Simulation summary

Crystal & Space group & System & Method & Remark & Result \\
\hline
LiNi3O4 & Immm & double counting: following, kelvin: 600 & PBEsol+DMFT at 600 K with no U on the anions & - & proportion of states on the magnetic ions at the poorer edge of the DMFT band gap, defined as 0 if the gap is absent or set by a broad band 0.0 % \\
monoclinic Cr2SbO6 & C2/m, monoclinic & - & r2SCAN+U & - & computed E_g (direct) 0.19 eV \\
orthorhombic NiMn3Se4 & Pmn21, orthorhombic & - & r2SCAN meta-GGA & - & heat of formation -0.73 eV/atom \\
rhombohedral LuCuS2 & R-3m, rhombohedral & - & HSEsol & - & computed energy band gap 2.26 eV \\
monoclinic VCl2·2H2O & P21, monoclinic & - & r2SCAN+rVV10 & - & mass per unit volume 2.29 g/cc; energy relative to the most stable decomposition products 20 meV/atom; cohesive energy (E_coh) 3.82 eV/atom \\
tetragonal LiBaInSb2 & I-4m2, tetragonal & - & r2SCAN+rVV10 & - & magnetic moment per atom 0.00 Bohr magnetons per atom \\
Eu2Pd5AuH & Amm2 & - & r2SCAN meta-GGA & the magnetic order is undecided & magnetic moment per atom 0.00 Bohr magnetons per atom \\
monoclinic Mn2ScO4H & P2/c, monoclinic & - & r2SCAN+rVV10 & - & computed E_g (direct) 2.00 eV \\